Crystal  System  Functional  Spin population summed over all C atoms [electrons]  Spin population summed over all Ni atoms [electrons]  Spin population summed over all Si atoms [electrons]
4H-carborundum  nickel dopant on a silicon site, 4H polytype, charge -2, spin 1, on the hexagonal site of Si, about C3v symmetry  r²SCAN on HSE06 geometries  0.51  1.37  0.12